Computed values

| Crystal | Space group | System | Theory | Result |
|---|---|---|---|---|
| Zr2RuZn2 | I4/mmm, no. 139 | - | LDA (VWN) | density of states within about 0.2 eV of the Fermi level 0.792 states/eV per atom |
| Ca2MgPd2 | Immm, no. 71 | (001)-plane biaxial strain: +2.4%, cell clamped out of plane | LDA | density of states within about 0.2 eV of the Fermi level 0.414 states/eV per atom; energy relative to the unstrained cell 13.14 meV/atom; mean in-plane stress, positive in tension 3.855 GPa |
| BaSrPd2Ga2 | P-3m1 | - | r2SCAN+SOC | density of states within about 0.2 eV of the Fermi level 0.638 states/eV per atom |
| BaHgAsH | P4/nmm | -0.5% biaxial strain in the (001) plane | PBEsol | density of states within about 0.2 eV of the Fermi level 0.126 states/eV per atom; energy relative to the unstrained cell 0.076 meV/atom; mean in-plane stress, positive in tension -0.198 GPa |
| ZrNiCuSi2 | I-4m2, no. 119 | uniaxial strain ε = -1.2% along [100] | LDA | density of states within about 0.2 eV of the Fermi level 0.283 states/eV per atom; energy relative to the unstrained cell 1.258 meV/atom; uniaxial stress, positive in tension -2.449 GPa |
| RuSn2 | I4/mcm, no. 140 | (110)-plane biaxial strain: +2%, cell clamped out of plane | WC | density of states within about 0.2 eV of the Fermi level 0.682 states/eV per atom |
| RhAg4 | I4/m | +2.4% uniaxial strain along [001] | BLYP | density of states within about 0.2 eV of the Fermi level 0.517 states/eV per atom; energy relative to the unstrained cell 1.553 meV/atom; uniaxial stress, positive in tension 1.177 GPa |
| CaAg3Ga2 | P6/mmm, no. 191 | - | LDA | density of states within about 0.2 eV of the Fermi level 0.417 states/eV per atom |